Q: What does MS-B86bl give for trigonal ReSn₂S₂Se₄ (No. 156) (remark: doubtful: it includes the strain energy of another functional's geometry)?
A: The formation energy per atom is -0.1 eV atom⁻¹.

Task: estimate the MACE-MPA-0 (machine-learned potential) result for hexagonal SrZnSi (No. 194).
Answer: lowest q = 0 optical phonon frequency ν_opt (minus sign if imaginary) 80.50 cm-1

Task: estimate the LDA result for monoclinic ruthenium(III) bromide (No. 12).
Answer: magnetic moment 0.2 μ_B/atom

Q: What does vdW-DF2 give for monoclinic La₄Ga₂SiGe₅ (No. 5)?
A: The density of states within about 0.4 eV of the Fermi energy is 0.440 states/eV per atom.

Task: estimate the GGA-PBEsol result for rhombohedral In₃GaAlN₅ (No. 160) (+1.5% biaxial strain in the (10-10) plane).
Answer: average volume per atom 14 Å3/atom

Task: estimate the mTASK result for orthorhombic PtAgC₄N₄ (No. 63) (on the lattice of NiAgC4N4).
Answer: density of states within about 0.4 eV of the Fermi energy 0.267 states/eV per atom

Q: What does r²SCAN give for LiNb3O8 (C2/c)?
A: The lowest q = 0 optical phonon frequency ν_opt (minus sign if imaginary) is 67.65 cm-1.

Q: What does HSE06 give for monoclinic barium hafnium sulfide (No. 12)?
A: The calculated Eg^dir is 1.299 eV and the orientationally averaged effective hole mass (harmonic average) is 0.543 m₀.

Q: What does HSE06 give for triclinic iron tetranitride (No. 2) (-1% biaxial strain in the (001) plane)?
A: The magnetic moment is 0.0 μ_B/atom.

Task: estimate the vdW-DF2 result for tetragonal Pt₂Co₄AlGa₅ (No. 139).
Answer: density of states within about 0.4 eV of the Fermi energy 0.417 states/eV per atom

Task: estimate the HSE06 result for triclinic ordered Sn₀.₂₅Ge₀.₇₅S₂ (No. 1) (remark: doubtful: it includes the strain energy of another functional's geometry).
Answer: E_mix (ref. SnS₂ and GeS₂, both Pna21) -0.997 meV/atom

Q: What does MS-PBEl give for cubic lithium nitride (No. 221) (+3% uniaxial strain along [001], other dimensions held)?
A: The total energy per atom referenced to zero strain is 3.007 meV/atom and the uniaxial normal stress (compression negative) is 2.971 GPa.

Task: estimate the GGA-PBEsol result for BaSrZn2Ge2 (P-3m1) (remark: doubtful).
Answer: phonon resistivity ρph perpendicular to c at room temperature 54.61 μΩ-cm, e-ph resistivity at room temperature (I ∥ c) 290.9 μΩ-cm, electron-phonon interaction constant lambda 0.264 and mean free path le of conduction electrons at room temperature 7.720 nm

Task: estimate the GGA-PBEsol result for tetragonal Rb₂MgCl₄ (No. 139).
Answer: ε(0) 8

Q: What does r²SCAN give for hexagonal Si₅C (No. 187) (-1% uniaxial strain along [1-100])?
A: The calculated E_gap is 0.0 eV.

Q: What does r²SCAN give for tetragonal TiRuCoP₂ (No. 119)?
A: The average volume per atom is 13 Å3/atom.

Q: What does r²SCAN give for monoclinic HfZnGa₂ (No. 12)?
A: The density of states within about 0.4 eV of the Fermi energy is 0.252 states/eV per atom.

Q: What does r²SCAN give for Ca2LaNbO6 (C2/m)?
A: The unit cell dimension a is 9.948 Å, the b lattice parameter is 5.891 Å, the c-axis length is 5.798 Å, the mass density is 4.742 g/cm³, the mean nearest-neighbour (NN) spacing is 2.103 Å and the β (conventional cell) is 122.8 deg.

Task: estimate the PET-OMAD-S (machine-learned potential) result for ZrOsIrAl (F-43m).
Answer: average volume per atom 15 Å3/atom

Task: estimate the GGA-PBEsol result for rhombohedral BaRhCl₆ (No. 166).
Answer: magnetic moment 0.1 μ_B/atom

Q: What does LDA give for tetragonal MnZnS₂ (No. 115)?
A: The maximum local spin moment is 3.809 Bohr magnetons, the orientationally averaged effective hole mass (harmonic average) is 1.423 m₀ and the ω_max(Γ) of the simulation cell is 321.1 cm-1.

Task: estimate the SevenNet-0 (machine-learned potential) result for trigonal SrSbAsO₆ (No. 149).
Answer: formation energy per atom -1.9 eV atom⁻¹

Q: What does SevenNet-l3i5 (machine-learned potential) give for cubic Zr₃Sn (No. 221)?
A: The lowest q = 0 optical phonon frequency ν_opt (minus sign if imaginary) is 92.53 cm-1.

Task: estimate the LDA result for InAl3N3As (R3m) (+0.75% biaxial strain in the (0001) plane).
Answer: average volume per atom 14 Å3/atom

Q: What does SevenNet-l3i5 (machine-learned potential) give for tetragonal BaIn₄Ge₂Si (No. 123) (remark: without LO-TO splitting)?
A: The highest-frequency Γ mode without LO–TO splitting is 160 cm-1.

Task: estimate the GGA-PBEsol result for Mo4ZnGaC2 (P-6m2).
Answer: average volume per atom 13 Å3/atom

Q: What does GGA-PBEsol give for tetragonal LaPdP (No. 109)?
A: The elastic constant C33 is 202.8 GPa, the elastic constant C44 is 39.56 GPa, the isotropic Poisson ratio (VRH) is 0.331, the longitudinal sound speed in the polycrystalline material is 4.851 km/s, the transverse sound velocity vt of the polycrystalline aggregate is 2.438 km/s and the ΘD (elastic) is 297.2 K.

Task: estimate the r2SCAN+rVV10 result for tetragonal FeCu₄S₄ (No. 121) (at 4.5 GPa).
Answer: average volume per atom 16 Å3/atom

Task: estimate the mTASK result for tetragonal MgHgZn₂Te₄ (No. 82).
Answer: calculated Eg^dir 1.943 eV

Q: What does GGA-PBEsol give for hexagonal CaSn₃O₄ (No. 190) (remark: without LO-TO splitting)?
A: The highest-frequency Γ mode without LO–TO splitting is 647 cm-1.

Task: estimate the HSE06 result for tetragonal LuScSe₂ (No. 123).
Answer: density of states within about 0.2 eV of the Fermi energy 0.465 states/eV per atom, ⟨vF⟩ 7.881 10⁵ m/s, isotropic shear modulus μ (Hill approximation) 34.53 GPa, Young's modulus (Voigt–Reuss–Hill average) 91.77 GPa, elastic constant C11 134.8 GPa and elastic constant C12 106.5 GPa

Task: estimate the LDA result for monoclinic K₂GaInO₄ (No. 10).
Answer: average volume per atom 13 Å3/atom